According to DFT (PBEsol), BePr₃PS₄ (P4̄3m) has a computed bandgap energy of 0.00 eV.